Calculated properties

When a neutral chromium monovacancy (site 2 of 4) in Ta3Cr8Ga [P3m1] (simulation box of 36 atoms) is calculated with r2SCAN meta-GGA, the average DOS within approximately ±0.4 eV of the Fermi level is 0.812 states/eV per atom.

When a neutral scandium monovacancy (site 3 of 3) in scandium(III) sulfide (Sc2S3) [R-3] (supercell size: 30 atoms, chemical potential limit: S-rich) is calculated with r2SCAN meta-GGA, the energy of formation is 3.91 eV.

When Y4PtCu3 [Pmm2] is calculated with r2SCAN meta-GGA, the average DOS within approximately ±0.4 eV of the Fermi level is 0.712 states/eV per atom, the polycrystalline shear modulus in the Voigt-Reuss-Hill approximation is 23.37 GPa, the E_Hill is 63.83 GPa, the ν_H is 0.365, the longitudinal sound velocity v_l (polycrystalline) is 3.945 km s⁻¹ and the polycrystalline shear wave velocity is 1.817 km s⁻¹.

We ran r²SCAN+D4 on a sheet of InGaSe2 [Pmma] (1 layer) and found that its ionisation energy is 6.03 eV.